Computed values

DFT (r2SCAN) gives Cs2Ni3Se4 in #72 a maximum magnetic moment on an individual atom of 1.05 μ_B, a magnetization of 0.00 T and a lowest energy among non-FM spin configurations, referenced to FM of -69 meV per magnetic atom.
r²SCAN+rVV10 gives NaCa7Cu6O12Cl4 in Amm2 a maximum magnetic moment on an individual atom of 0.40 μ_B, a magnetization of 0.00 T and an absolute value of the spin polarization at EF of 4 %.
PBE0 gives NaMn2FeO6 in #12 a maximum magnetic moment on an individual atom of 3.99 μ_B, a magnetization of 0.09 T and a lowest energy among non-FM spin configurations, referenced to FM of -40 meV per magnetic atom.
DFT (r2SCAN) gives MgTaN2 in P63/mmc a maximum magnetic moment on an individual atom of 0.29 μ_B, a magnetization of 0.00 T and a lowest energy among non-FM spin configurations, referenced to FM of -32.7 meV per magnetic atom.
DFT (r2SCAN) predicts that V3Ni2Si in #227 has a maximum magnetic moment on an individual atom of 1.23 μ_B, a magnetization of 0.79 T, an absolute value of the spin polarization at EF of 13 % and a lowest energy among non-FM spin configurations, referenced to FM of 10 meV per magnetic atom.
DFT (r2SCAN) predicts that Mn5C2 in C2/c has a maximum magnetic moment on an individual atom of 3.01 μ_B, a magnetization of 0.20 T, an absolute value of the spin polarization at EF of 13 % and a lowest energy among non-FM spin configurations, referenced to FM of -96.6 meV per magnetic atom.
DFT (r2SCAN) predicts that CrCo7As24 in #148 (remark: the magnetic order is undecided) has a maximum magnetic moment on an individual atom of 2.59 μ_B, a magnetization of 0.06 T and a lowest energy among non-FM spin configurations, referenced to FM of -1 meV per magnetic atom.
DFT (r2SCAN) gives FeCo2Ni in P4/mmm a maximum magnetic moment on an individual atom of 2.98 μ_B, a magnetization of 1.88 T, an absolute value of the spin polarization at EF of 64 % and a lowest energy among non-FM spin configurations, referenced to FM of 163 meV per magnetic atom.